amorphous InGaZnO4 of low density (5.24 g/cm³), O atom (of those within 4 Å) whose 1s level changes most at an O vacancy holding one H (charge -1; with two electrons trapped on metals) by LAK on r2SCAN geometries (remark: such values missed their lab check; a learned potential made the glass; some sites may ionize in a larger cell; some sites include a lasting rearrangement of the glass; most sites are probably less stable than at charge +1) => size of the quadrupole coupling C_Q of ¹⁷O (mean over the 3 sites where it's bonded to 1 In and 2 Ga) 3.99 MHz, size of the quadrupole coupling C_Q of ¹⁷O (mean over the 4 sites where it's bonded to 1 In, 1 Ga and 1 Zn) 4.35 MHz